Computed values

At the SG4 level, Sn6InCu (R-3, rhombohedral) shows a calculated band gap of 0.00 eV. According to DFT (PBEsol), AlGaSrS4 (P4/nbm, tetragonal) has a volume of 22.9 Å³/atom. At the r²SCAN+rVV10 level, WCo4Al5 (P4/mmm) shows a net moment of 0.10 μB/atom. At the GFN1-xTB (tight binding) level, Rh7Li (Fm-3m) (remark: without LO-TO splitting) shows a top optical phonon of 395 cm-1. According to DFT (PBEsol), CoCdMgAs2O8 (P1, triclinic) (biaxial ε∥ = -0.8%, (001) plane) has a lattice constant a of 5.233 Å, a lattice constant b of 5.236 Å, a lattice constant c of 6.809 Å, a density of 4.818 g/cm³, a mean distance to the nearest neighbour of 1.789 Å and a shortest distance from Mg to its first shell of neighbours of 1.966 Å. At the PET-MAD-S 1.6+D3(BJ) (machine-learned potential) level, SnCl3Br (Pmn2_1, orthorhombic) shows a volume of 32.6 Å³/atom. According to hybrid DFT (HSE06), FeCsI3 (P6_3/mmc, hexagonal) (ISPIN = 1) has a volume of 38.3 Å³/atom. According to mBEEF, TaW2Se6 (Cm, monoclinic) has a density of states within about 0.2 eV of the Fermi level of 0.381 states/eV per atom.